Calculated properties

We ran LDA on SrO in the rock-salt structure with Mg occupying 4 of the 16 Sr sites in the cell (SG P1, 1 SQS cell, unstressed, pc axes a ≤ b ≤ c) (remark: not checked against measurements; includes local shifts around the defects) and found that its mean polar displacement of Sr along a is 0.034 Å, its mean polar displacement of Sr along b is 0.063 Å, its mean polar displacement of Sr along c is 0.033 Å and its ionic polarization from formal charges is 13.5 μC/cm².